## a-InGaZnO₄ (cooling rate 270 K/ps), O atom (of a hydroxyl; neighbours Zn at 2.05 Å (which has 4 O), Ga at 2.06 Å (5 O), In at 2.59 Å (6 O); H at 0.976 Å; 0.98 Å from the defect) at interstitial H (charge +1; as a hydroxyl; nearest metals Ga at 2.4 Å, Zn at 2.5 Å, Zn at 2.6 Å, In at 2.9 Å and Zn at 2.9 Å), 1 eV broadening applied, energy calibrant: measured ZnO peak
r²SCAN with a full core hole results
remark: not checked against measurements; a learned potential made the glass; includes a lasting rearrangement of the glass
O K-edge absorption cross section at the 1st of 2 peaks: 1.46 Mb
absolute height of the 2nd of 2 peaks in the oxygen K-edge absorption spectrum: 0.53 Mb